| crystal | space group | case | functional | remark | result | lab value |
|---|---|---|---|---|---|---|
| raspite (lead tungsten oxide) | - | - | r²SCAN | - | r2SCAN high-frequency relative permittivity 4.83 | PbWO4 (I41/a): electronic permittivity = 4.3 (single crystal, in the basal plane, 293 K, infrared reflectivity oscillator fit) |
| Ti4Co7Si6 | Im-3m | - | r²SCAN | - | bulk resistivity at room temperature 169.2 μΩ·cm | - |
| CuAl2-type iron hemiboride | - | - | Meep, on r2SCAN | - | extinction ratio of the wire-grid polariser at a wavelength of 365 nm 31.1 dB; optical transmission through the wire-grid polarizer (WGP) at 365 nm 67 % | - |
| LiRhSnO4(011) surface | Imma | - | r²SCAN | may be polar | γ_surf 1.06 J/m2 | - |
| Sr3Pd2P3 | P-62m | - | r²SCAN | - | polarised reflectance contrast ΔR at 633 nm 10 points; mean interband contribution to Im ε between 800 and 2500 nm 14.7; spectrally averaged (700–1350 nm) volume-normalised absorption of a small nanosphere in water 11.7 μm² per μm³; spectrally averaged (400–700 nm) volume-normalised absorption of a small nanosphere in water 18.0 μm² per μm³ | - |
| TiSn2 | Fddd | - | phonons alone in PBEsol, at 300 K | - | 300 K mean free path of conduction electrons 3.5 nm | - |
| fcc praseodymium(311) surface | - | - | r2SCAN+rVV10 | - | work function φ 3.00 eV | Pr (P63/mmc): work function = 2.7 eV (value at 0 K) |
| CdZn4Se5 | I-4 | (120) surface | r²SCAN | - | γ_surf 0.40 J/m2 | - |
| BeZnSi2As4 | I-42m | temperature: 300, mass of: Si, mass: 72.6 | Boltzmann equation in the hybrid HSE06, with Si's mass set to 72.6 | - | average lattice thermal conductivity at room temperature from the Boltzmann transport equation (HSE06, mass of one element changed) 35.32 W/m·K; phonon thermal conductivity κph in the best heat-conducting direction at room temperature from HSE06 Boltzmann transport, with the mass of one atomic species altered 37.90 W/m·K; lowest directional κL at room temperature from the HSE06 phonon Boltzmann transport equation with one element's mass modified 30.17 W/m·K; κL,max/κL,min at room temperature (HSE06 phonon BTE, mass of one element altered) 1.26; directionally averaged lattice thermal conductivity of the isotopically pure crystal at room temperature from the Boltzmann transport equation using HSE06, with an altered atomic mass for one element 36.49 W/m·K; HSE06-BTE average phonon linewidth normalized by frequency at room temperature with mass substitution on one element 0.40 % | - |
| δ-Lu6UO12 | - | - | Boltzmann equation in r2SCAN | - | ratio of coherence conductivity κc to total lattice thermal conductivity κL at room temperature (BTE with the r2SCAN functional) 8.65 %; κph anisotropy ratio (max/min, 300 K, r2SCAN-BTE) 1.37; worst-direction phonon thermal conductivity kph at room temperature (Boltzmann transport, r2SCAN) 4.58 W/m·K; mean relative spectral width of the phonon modes at room temperature from Boltzmann transport theory at the r²SCAN level 2.09 % | - |
| SbTe(0001) surface | P-3m1 | - | r2SCAN+rVV10 | - | IP 4.49 eV | - |
| In2S3 (diindium trisulfide) | I4_1md | - | r2SCAN+rVV10 | - | lowest optical phonon frequency at Γ 33 cm^-1; wavenumber of the highest vibrational mode at the Brillouin zone center with TO–LO splitting 365 cm^-1; mean polar phonon frequency 101 cm^-1 | - |
| SrWN3 | P1 | - | HSE06+D3 | - | formation energy -0.69 eV/atom | - |
| HfMo2O8 (hafnium molybdate) | P-3m1 | - | r2SCAN+rVV10 | - | mean atomic volume 15.3 A^3/atom | - |
| Sr4PdO6 | R-3c | - | r²SCAN | - | formation energy -2.44 eV/atom | - |
| CaIrSn | Pnma | - | r2SCAN+rVV10 | - | signed spin polarisation of the current (majority +, minority −) 0.00 %; root-mean-square Fermi speed ⟨v_F²⟩^(1/2) 5.02 10⁵ m/s; ħω_p (minimum over directions) 3.24 eV; ρλ product 16.3 10⁻¹⁶ Ω m²; minimum ρλ over the transport axes 11.1 10⁻¹⁶ Ω m²; resistivity times electron mean free path along the axis where the product is largest 24.2 10⁻¹⁶ Ω m² | - |
| RbMnBr3 (rubidium manganese tribromide) | P6_3cm | - | r2SCAN+U+rVV10, quasi-harmonic to first order | - | αV/3 (300 K, r2SCAN+U) 34.9 ×10⁻⁶ K⁻¹; Grüneisen γ (r²SCAN+U, 300 K) 1.47; thermal pressure coefficient (∂P/∂T)_V at room temperature (r2SCAN+U) 1.92 MPa/K | - |
| SrIr2GaSi | P4/nmm | - | r²SCAN | - | shear modulus μ 62 GPa; modulus of elasticity 163 GPa | - |
| NpTi2O6 | C2/m | - | Boltzmann equation in r2SCAN+U | - | relative contribution of phonon coherences to the lattice thermal conductivity at room temperature (BTE, r2SCAN+U) 6.00 %; mean relative phonon linewidth at room temperature (BTE, r2SCAN+U) 2.59 % | - |
| Cs3Ta(O2)4 (cesium tetraperoxotantalate(V)) | I-42m | - | HSE06 | - | computed smallest direct band-gap energy Eg,dir 5.58 eV | - |
| mitrofanovite Pt3Te4 | - | - | r2SCAN+D4 | - | shear modulus μ 34 GPa; modulus of elasticity 86 GPa | - |
| Ba2MgCoCr2F14 | C2/c | - | r2SCAN+U | without scattering by spins | κph,a (300 K, r2SCAN+U BTE) 0.79 W/m·K; lattice thermal conductivity along the b axis at room temperature (BTE, r2SCAN+U) 1.14 W/m·K; phonon thermal conductivity in the c direction at room temperature from the BTE with r2SCAN+U force constants 1.16 W/m·K; largest principal value of the r2SCAN+U BTE lattice thermal conductivity tensor at room temperature 1.16 W/m·K; r2SCAN+U BTE mean phonon thermal conductivity at room temperature neglecting phonon-isotope scattering 1.03 W/m·K | - |
| akimotoite (magnesium metasilicate) | - | - | Boltzmann equation in r2SCAN | - | ratio of coherence conductivity κc to total lattice thermal conductivity κL at room temperature (BTE with the r2SCAN functional) 1.86 %; maximum-to-minimum directional phonon thermal conductivity ratio at room temperature from the r²SCAN functional 1.4; lattice thermal conductivity along the least conductive direction at room temperature (r2SCAN) 20.13 W/m·K; mean relative phonon linewidth at room temperature (r2SCAN) 0.9 %; average κL at room temperature (BTE, r2SCAN) 25.44 W/m·K | MgSiO3 (enstatite, Pbca): thermal conductivity = 4.47 W/(m K) (293 K) |
| Li11ZrSb5 | Cm | - | r²SCAN | - | shear modulus μ 23 GPa; modulus of elasticity 56 GPa | - |